Computed values

- monoclinic ZrO2 [P21/c], substitutional Cl impurity at the O site paired with an O interstitial, charge -2, spin 1/2, on the O site with 3 Zr at a mean 2.09 Å, about C1 symmetry, nucleus: Zr with 6 O at 2.11 to 2.28 Å and 1 Cl at 2.48 Å, with the most spin: r²SCAN on HSE06 geometries (remark: hardly checked against measurements for such a metal; much of the isotropic part may be the PAW potential's error; the isotropic part is numerically unsure by about 3 MHz; the orbital term is left out, and may be large; the isotropic part lacks core polarization; in a test radical the isotropic part was over 25% off the all-electron value) isotropic ⁹¹Zr hyperfine coupling a 57.9 MHz